Ti (space group Im-3m), at 10 GPa by DFT (PBE) → unit-cell edge length a 3.167 Å, ρ_calc 5.003 g/cc, mean nearest-neighbour (NN) spacing 2.743 Å, min. Ti–1NN distance 2.743 Å, d_max from Ti to its first coordination shell 2.743 Å, relative volume change -7.849 %; vs experimental value: Ti (β (bcc), Im-3m) at ambient pressure: density = 4.35 g/cm³; Ti (β, bcc, Im-3m) at ambient pressure: a = 3.32 Å (above 880 C)
IrCu7 (space group #123), +0.75% uniaxial strain along [110] by DFT (PBEsol) → ⟨ε_⊥⟩ -0.273 %